Calculated properties

Q: What does r²SCAN give for Sc3Co3Ge2As (space group P-62m)?
A: The K_0 is 124 GPa.

Task: estimate the r²SCAN result for MgBeH₄ (space group Cmcm).
Answer: magnetic moment 0.00 μB/atom

Task: estimate the r²SCAN result for YThFe₄B₄ (space group P4/mmm) (remark: the magnetic order is undecided).
Answer: magnetic moment 0.00 μB/atom

Q: What does r²SCAN give for TaZn (space group R-3m)?
A: The cell volume per atom is 15.5 Å³ per atom.